compound & space group & experimental value & theory & formation enthalpy [eV/atom] \\
\hline
CrB-type nickel monoboride & - & formation enthalpy = -46.4 kJ/mol (orthorhombic, 298 K) & r²SCAN & -0.24 \\
rutile hafnium oxide & - & HfO2 (phase not stated): formation enthalpy = -1120 kJ/mol (298 K) & PBE0 & -3.62 \\
aluminum arsenide (AlAs) & P4$_{2}$/mnm, no. 136 & AlAs (F-43m): formation enthalpy = -27 kcal/mol & r2SCAN+rVV10 & -0.53 \\
dinickel boride (Ni$_{2}$B) & Fm$\bar{3}$m, no. 225 & Ni2B (tetragonal, I4/mcm): formation enthalpy = -63.8 kJ/mol, or -0.22 eV/atom (298 K) & r²SCAN & -0.25 \\
LiSi$_{6}$C$_{6}$ & P3m1, no. 156 & - & r²SCAN & -0.25 \\
CuAl$_{3}$ & P4/mmm, no. 123 & - & PBEsol & -0.10 \\
TeSeO$_{4}$ & P4$_{2}$/m, no. 84 & - & HSE06+D3 & -0.81 \\
CaHgSi & F$\bar{4}$3m, no. 216 & - & r²SCAN & -0.27 \\
CaMg(O$_{2}$)$_{2}$ & P2$_{1}$/c, no. 14 & - & r2SCAN+rVV10 & -2.04 \\
galena (lead sulfide) & Fm$\bar{3}$m, no. 225 & formation enthalpy = -100.4 kJ/mol, or -0.5203 eV/atom (298 K) & HSE06+D3 & -0.60 \\
L10 manganese aluminum & - & MnAl (phase not stated): formation enthalpy = -43.4 kJ/mol & r²SCAN & -0.32 \\
TiV4C4 & C2/m & - & PBEsol & -0.68 \\